Calculated properties

RPBE+D4 run on tetragonal MoSi2(110)/graphene-bilayer coincidence interface with Sb replacing Si, 0.71 nm² per solute atom, 4:13 coincidence of surface unit cells, 13.9° in-plane rotation, strain in graphene of 2.1% and 1.8% (remark: the same calculation in r2SCAN missed its lab check; an idealized interface, with no sites tried inside the graphene) finished: Rice-Wang change in cleavage work per impurity atom (negative when embrittling), impurity left on the MoSi2 side of the cleaved interface = -0.61 eV
HSE06 on r2SCAN geometries run on AlN (P63mc) with S on 2.78% of the N sites (1.3×10²¹ cm⁻³), periodic array of neutral dopants, at the undoped r2SCAN lattice, site symmetry m, no spin-orbit coupling (remark: not checked against measurements) finished: change in VBM energy due to doping, with the host atom cores as reference = -0.035 eV, retained spectral weight at the valence band maximum (VBM) = 97 %, fraction of the valence band edge state on sulfur = 3.3 %, VBM spin splitting (minority − majority) = 0.016 eV, ΔEC on doping (host-core aligned) = 0.025 eV, spectral weight retained by the conduction band edge = 76 %
HSE06 run on a C dangling bond (backed by three C, a C on a Si site of the top layer) with B in place of the C near the interface of SiO2 on the polar faces of 4H-SiC (model 4), 1.1 Å into the 4H-SiC from interface 1, the Si face, (0001), of 4H-SiC against SiO2 (remark: one site in one model; not checked against measurements) finished: passivation reaction energy (negative if exothermic) exchanging atoms with α-rhombohedral B and graphite (Fermi level at mid-gap of 4H-SiC) = -2.91 eV
transition-state theory on r2SCAN+rVV10 run on (OH + H)/Si0.5Ge0.5(100) (one Si–OH and one Ge–H per dimer, alternate sides of the row), etch step (*Ge)2(*GeH)Si(OH) + HF(g) → (*Ge)2SiF(OH) + *GeH2 (HF breaking the Si-Ge dimer bond), Si site with initial bond lengths Si-O 1.66 Å and Si-Ge 2.39, 2.39, 2.46 Å, breaking the 2.46 Å bond, 1.22 nm² cell (remark: this method missed its lab check on barriers; one random arrangement of the alloy) finished: common logarithm of the rate in s⁻¹ per empty site for crossing the barrier from the gas at 1 Torr and 25 °C = -12.6, common logarithm of the rate in s⁻¹ per empty site for crossing the barrier from the gas at 1 Torr and 250 °C = -5.9, common logarithm of the rate in s⁻¹ per empty site for crossing the barrier from the gas at 1 Torr and 600 °C = -2.3, log10 of the rate constant in s⁻¹ for reaction from the adsorbed state at 25 °C = -12.4, log10 of the rate constant in s⁻¹ for reaction from the adsorbed state at 250 °C = -1.3, log10 of the rate constant in s⁻¹ for reaction from the adsorbed state at 600 °C = 4.6
HSE06 on r2SCAN geometries run on a-InGaZnO (In:Ga:Zn = 1:1:4), In atom (bonded to 4 O and 1 H; to 5 O without the defect; 1.92 Å from the defect) at an O vacancy holding two H (charge +2; as one H on metal and a hydroxyl; the missing O was bonded to 2 In and 2 Zn; nearest metals In at 1.9 Å, Zn at 2.1 Å, Zn at 2.2 Å, Ga at 3.1 Å and In at 3.2 Å) (remark: such values missed their lab check, which had only other elements; a learned potential made the glass; the sign means little, as η is near 1) finished: ¹¹⁵In NMR quadrupolar coupling parameter C_Q = 201 MHz
r2SCAN+rVV10 on r2SCAN geometries run on interstitial Sc impurity in hydrogenated silicon nitride dielectric (amorphous SiN:H, [H] = 20 at.%), mean over the most stable site of each cell (remark: not checked against measurements; the glass is a bond-switching model; the guest binds to a flaw of the glass in some cells) finished: (3+/+) level relative to the valence band maximum = 0.76 eV, (+/0) level relative to the valence band maximum = 3.00 eV
r2SCAN+rVV10//rev-vdW-DF2 run on reaction Ir(acac)(CO)2* → Ir(CO)2* + acac* on Ir(211) precovered with 1.6 acac per nm², 1.82 nm² cell, acac: acetylacetonate (remark: the same calculation in rev-vdW-DF2 missed its lab check on clean surfaces' barriers; the layer rearranges into a higher form than its reference, and a lower one may exist; the layer has a lower arrangement that the search missed; the barrier may be too high, as the path starts above the reactants' lowest state; the search may have missed a lower arrangement of the layer) finished: Ea from the adsorbed reactant = 0.33 eV
r2SCAN+rVV10 on r2SCAN geometries run on Co_i in amorphous Ge2As3Se5, charge state 0, ground-state site in each structural model, averaged over models (remark: not checked against measurements; a learned potential made the glass; the guest binds to a flaw of the glass in some cells; the glass settled further in some cells) finished: E_sol vs. bulk Co = 0.17 eV, solution energy relative to a free cobalt atom = -4.72 eV
r2SCAN with HSE06 band edges run on luzonite Ga3AlAs4 [P-43m], Ar interstitial, ordered alloy, elemental reference states for all atomic chemical potentials (remark: a lower state may be missing; not checked against measurements) finished: formation energy for EF in the middle of the band gap = 4.72 eV, energetically most favorable charge state, Fermi level halfway between VBM and CBM = 0.00 e
PBEsol on HSE06 geometries run on wurtzite GaN, Ca-for-Ga substitution next to a Be-for-Ga substitution, charge -1, spin 1/2, about C1 symmetry, nucleus: Ga with 4 N at 1.92 to 1.96 Å, 1.96 Å from the atom with the most spin (remark: the sign means little, as η is near 1) finished: ⁶⁹Ga quadrupole coupling constant = -10.9 MHz
harmonic transition-state theory on RPBE//rev-vdW-DF2 run on the reaction Si2H6* + Cl* → SiH3SiH2* + HCl* on Ni/Si-terminated NiSi(010) (axes b < a < c) (remark: the barrier may be far too high, as the path may not begin at the reactant's lowest pose) finished: log10 of the reverse rate constant in s⁻¹ at 300 °C, per site at unit coverages = 8.8
RPBE on rescaled PBEsol geometries run on Co [P63/mmc], freestanding 0.79 nm thick membrane with (0001) surface orientation, made, 4-atomic-layer slab, ordered O adsorption on the top side at a coverage of 9.6 × 10¹⁴ atoms/cm², conduction along [1-100] at 300 K (remark: not checked against measurements) finished: ballistic conductance per width G/W at -0.2 eV relative to the Fermi level = 9.44 G₀/nm, ballistic conductance per width G/W at -0.1 eV relative to the Fermi level = 9.11 G₀/nm, ballistic conductance per width G/W at +0.1 eV relative to the Fermi level = 9.51 G₀/nm, ballistic conductance per width G/W at +0.2 eV relative to the Fermi level = 10.0 G₀/nm